compound & space group & case & theory & remark & specific surface energy [J m⁻²] \\
\hline
LiIrGa2 & Fm-3m & (110) surface, 4.3 Å film & DFT-LDA & doubtful: it includes the strain energy of another functional's geometry & 1.36 \\